{"compound": "Zr", "space_group": "P63/mmc", "system": "F migration by the interstitial mechanism, in the fastest direction, nearly isotropic, under 1 bar each of HF and H2, as if the solution stayed dilute and no compound formed", "method": "PBEsol + harmonic transition-state theory on rescaled r²SCAN geometries and vibrations", "remark": "not checked against measurements; beyond the dilute limit, so only a formal value", "log10 of the permeability in atoms/(m s) (100 °C)": 15.2, "log10 of the permeability in atoms/(m s) (400 °C)": 16.4, "log10 of the permeability in atoms/(m s) (800 °C)": 17.0}
{"compound": "MoN", "space_group": "Pnma", "system": "He interstitial migration, along the fastest direction [010], He pressure of 1 bar, assuming a dilute solution and no compound formation", "method": "PBEsol + harmonic transition-state theory on rescaled r²SCAN geometries and vibrations", "remark": "not checked against measurements; the defect's cell may have distorted, which slightly raises its energy", "log10 of the permeability in atoms/(m s) (100 °C)": -65.3, "log10 of the permeability in atoms/(m s) (400 °C)": -29.3, "log10 of the permeability in atoms/(m s) (800 °C)": -12.6}
{"compound": "Al", "space_group": "Fm-3m", "system": "He interstitial migration, p(He) = 1 bar, dilute-solution approximation, compound formation neglected", "method": "r²SCAN+rVV10 + harmonic transition-state theory on rescaled r²SCAN geometries and vibrations", "remark": "not checked against measurements; rough, as the barrier is comparable to kT", "log10 of the permeability in atoms/(m s) (100 °C)": -37.0, "log10 of the permeability in atoms/(m s) (400 °C)": -13.0, "log10 of the permeability in atoms/(m s) (800 °C)": -1.9}
{"compound": "Ni3Si", "space_group": "Pm-3m", "system": "Cl interstitial migration, exposed to HCl and H2 at 1 bar each, extrapolated from infinite dilution, ignoring compound formation", "method": "r²SCAN + harmonic transition-state theory", "remark": "not checked against measurements; the small cell strains the interstitial, raising its energy; the small cell strains the saddle, raising its energy; reaching this path from the most stable site may cost more", "log10 of the permeability in atoms/(m s) (100 °C)": -86.6, "log10 of the permeability in atoms/(m s) (400 °C)": -40.3, "log10 of the permeability in atoms/(m s) (800 °C)": -18.8}
{"compound": "CoSi", "space_group": "P213", "system": "S interstitial migration, exposed to H2S and H2 at 1 bar each, extrapolated from infinite dilution, ignoring compound formation", "method": "RPBE + harmonic transition-state theory on rescaled r²SCAN geometries and vibrations", "remark": "not checked against measurements; the small cell strains the interstitial, raising its energy; the small cell strains the saddle, raising its energy", "log10 of the permeability in atoms/(m s) (100 °C)": -76.1, "log10 of the permeability in atoms/(m s) (400 °C)": -33.9, "log10 of the permeability in atoms/(m s) (800 °C)": -14.3}
{"compound": "WSi2", "space_group": "I4/mmm", "system": "P migration by the interstitial mechanism, on the way P takes a site of Si and pushes that atom out, in the fastest direction, along [001], under 1 bar of P2, as if the solution stayed dilute and no compound formed", "method": "r²SCAN+rVV10 + harmonic transition-state theory on rescaled r²SCAN geometries and vibrations", "remark": "not checked against measurements; reaching this path from the most stable site may cost more", "log10 of the permeability in atoms/(m s) (100 °C)": -73.7, "log10 of the permeability in atoms/(m s) (400 °C)": -32.7, "log10 of the permeability in atoms/(m s) (800 °C)": -13.6}
{"compound": "IrSi", "space_group": "Pnma", "system": "Cl interstitial migration, parallel to [010] (fastest direction), Cl2 pressure of 1 bar, dilute-solution approximation, ignoring compound precipitation", "method": "RPBE + harmonic transition-state theory on rescaled r²SCAN geometries and vibrations", "remark": "not checked against measurements; the small cell strains the interstitial, raising its energy; the small cell strains the saddle, raising its energy", "log10 of the permeability in atoms/(m s) (100 °C)": -62.3, "log10 of the permeability in atoms/(m s) (400 °C)": -26.9, "log10 of the permeability in atoms/(m s) (800 °C)": -10.5}